Calculated properties

## Al2PSb (space group P-4m2, tetragonal), Ge atom occupying a Sb lattice site, substituted fraction x = 1/8
DFT (LDA) results
remark: doubtful: it includes the strain energy of another functional's geometry
substitution energy: 0.78 eV

## Mg2SnSiN4 (space group C2), Al substituting for Si, 1 in 4
MACE-MPA-0+D3(BJ) (machine-learned potential) results
substitution energy: 1.44 eV

## FeCoSi4 (space group R-3m), Ga substituting for Fe, 1 in 4
DFT (LDA) results
remark: doubtful: it includes the strain energy of another functional's geometry
substitution energy: 1.42 eV

## C1b CoMnSb, Cu atom occupying a Co lattice site, substituted fraction x = 1/8
DFT-PBE results
substitution energy: 0.39 eV

## MoNbN2 (space group P6_3/mmc, hexagonal), Bi atom occupying a Nb lattice site, substituted fraction x = 1/8
PET-MAD-S 1.6 (machine-learned potential) results
substitution energy: 5.74 eV

## Ni4GeSi3 (space group R3), Sb substituting for Ge, 1 in 4
PET-OMAD-S (machine-learned potential) results
substitution energy: 1.54 eV

## AuNa3S2 (space group R-3c, rhombohedral), Ni atom occupying an Au lattice site, substituted fraction x = 1/4
DFT-PBEsol results
substitution energy: 1.07 eV

## CaF2-type CoSi2, Sn atom occupying a Si lattice site, substituted fraction x = 1/16
DFT-PBEsol results
remark: doubtful: it includes the strain energy of another functional's geometry
substitution energy: 1.73 eV

## MgZn3O4 (space group P3m1), Y substituting for Mg, 1 in 4
DFT (LDA) results
substitution energy: -0.37 eV

## Hf2CN (space group R-3m, rhombohedral), W atom occupying a Hf lattice site, substituted fraction x = 1/14
DFT-r2SCAN results
substitution energy: 3.13 eV

## In5Al3P2Sb6 (space group Pm), Si substituting for P (next to 3 Al and 1 In), 1 in 4
SevenNet-0 (machine-learned potential) results
substitution energy: 1.10 eV

## Sr2ZrTiO6 (space group I4/m), Bi substituting for Zr, 1 in 4
DFT-PBE results
remark: doubtful: it includes the strain energy of another functional's geometry
substitution energy: 8.57 eV

## Sn3S2Se4 (space group P3m1, trigonal), Hf atom occupying a Sn lattice site (site 3 of 3), substituted fraction x = 1/12
PBE+D3(BJ) results
substitution energy: -2.38 eV

## ZnMg2S3 (space group Immm, orthorhombic), Ag atom occupying a Zn lattice site, substituted fraction x = 1/5
DFT-PBE results
substitution energy: 1.57 eV

## AlIn2AsSb2 (space group P3m1, trigonal), S atom occupying a Sb lattice site (next to 1 Al and 3 In), substituted fraction x = 1/8
PET-OMat-S (machine-learned potential) results
substitution energy: -0.78 eV

## wurtzite AlAs (space group P6_3mc, hexagonal), Si atom occupying an Al lattice site, substituted fraction x = 1/24
PET-OMat-S (machine-learned potential) results
substitution energy: 1.30 eV